First-principles data

O(2×2)/Ru(0001) surface with hcp-site O at 1/4 ML coverage, surface Ru atom (bonded to 9 Ru, and to N of the adsorbate; 1.1 Å below the adsorbate-free surface's top heavy atom; one of 2 alike) beside reacted Sn(NMe2)4 (split into C6H18N3Sn (on Ru) and C2H6N (on Ru)), 0.99 nm⁻² coverage by r2SCAN+rVV10 (remark: other products may be lower) → shortest Ru–Ru bond length 2.62 Å, maximum bond distance r_max(Ru–Ru) 2.73 Å, interatomic distance of the Ru-N bond (substrate to adsorbate) 2.26 Å